Simulation summary

L1₁-ordered CuPt by r2SCAN + SOC + Boltzmann transport (remark: the same calculation in r2SCAN missed its lab check) → electrical resistivity due to phonon scattering at 673 K, current along a 8.33 μΩ cm, phonon-limited electrical resistivity along c at 673 K 14.7 μΩ cm, phonon-limited electrical resistivity at 673 K, averaged over directions 9.74 μΩ cm
hexagonal RuHfP by r2SCAN + Boltzmann transport (remark: this method missed its lab check; the phonons aren't converged; the lattice has imaginary phonons at 295 K in one or more functionals; the mean free path is too short for Boltzmann transport to be reliable) → electrical resistivity due to phonon scattering at 673 K, current along a 1140 μΩ cm, phonon-limited electrical resistivity along c at 673 K 237 μΩ cm, phonon-limited electrical resistivity at 673 K, averaged over directions 502 μΩ cm
9R Li in R-3m by r2SCAN + Boltzmann transport → electrical resistivity due to phonon scattering at 673 K, current along a 21.7 μΩ cm, phonon-limited electrical resistivity along c at 673 K 20.6 μΩ cm, phonon-limited electrical resistivity at 673 K, averaged over directions 21.3 μΩ cm
B19 WIr in Pmma by RPBE + Boltzmann transport (remark: the same calculation in r2SCAN missed its lab check) → electrical resistivity due to phonon scattering at 673 K, current along a 27.3 μΩ cm, ρ_ph along the b axis at 673 K 27.0 μΩ cm, phonon-limited electrical resistivity along c at 673 K 28.5 μΩ cm, phonon-limited electrical resistivity at 673 K, averaged over directions 27.6 μΩ cm